Calculated properties

compound, system, theory, remark, slab kinetic energy at 65.2 fs [eV]
single MoS2 sheet, "one impact of a neutral 5 eV H atom, incident along the normal, aimed at a point 0.1 Å from the highest Mo atom, on a line that passes 1.77 Å from S at the top and 1.80 Å from S at the top, slab at 0 K, depths below the host's highest atom, negative above it", r²SCAN molecular dynamics, "one trajectory, not a mean", 0.11